Calculated properties

| compound | symmetry | case | functional | remark | result |
|---|---|---|---|---|---|
| ordered In0.75Al0.25N | Pm, #6 | (001) plane strained biaxially by +1.5% | GFN1-xTB (tight binding) | - | mean atomic volume 16.3 Å^3/atom |
| PtCu2Al2 | R3m, #160 | - | EAM (force field) | doubtful: it relaxed to a cell whose proportions differ from the given one's by over 8% | elastic modulus C44 32.19 GPa; Poisson's ratio (Voigt–Reuss–Hill average) 0.355; longitudinal sound velocity vl (polycrystalline) 4.384 km s⁻¹; polycrystalline shear wave velocity 2.079 km s⁻¹; Debye temperature (elastic) 288.0 K |
| CrVS4 | P-6m2, #187 | (0001) plane strained biaxially by -1.5% | PBE+D3(BJ) | - | mean density of states in a window of roughly ±0.2 eV centred on EF 0.379 states/eV per atom; spin polarisation near the Fermi level -12.16 %; maximum spin magnetic moment on a single atom 0.461 μ_B; ΔE vs. the undeformed cell 6.393 meV atom⁻¹; average in-plane normal stress (+ tensile, − compressive) -3.890 GPa |
| HfTe2 | P-3m1, #164 | - | rev-vdW-DF2 | - | mean atomic volume 31.1 Å^3/atom |